DFT results

| crystal | symmetry | theory | remark | result |
|---|---|---|---|---|
| rhombohedral ordered LiTa0.5Nb0.5O3 | R3 | DFT (PBEsol) | - | mean electronic relative permittivity 5.380; long-wavelength refractive index (mean over directions) 2.319; birefringence (extraordinary less ordinary index) 0.004 |
| Ge5Si3C2 | Cm | DFT-LDA | doubtful | density of states within about 0.2 eV of the Fermi level 0.065 states/eV per atom |